Calculated properties

VMn2Ge (P4/mmm), -2.4% biaxial strain in the (100) plane
functional: DFT-LDA
density of states within about 0.2 eV of the Fermi level: 0.892 states/eV per atom
mean Fermi velocity: 2.340 10⁵ m/s
spin polarisation near the Fermi level: -38.28 %
largest spin moment on one atom: 0.484 μB

Y₃RhAgPdGa₃ (P-6, no. 174), -0.75% [11-20] uniaxial strain
functional: DFT (r2SCAN)
density of states within about 0.2 eV of the Fermi level: 0.770 states/eV per atom
energy relative to the unstrained cell: 0.152 meV/atom
uniaxial stress, positive in tension: -0.526 GPa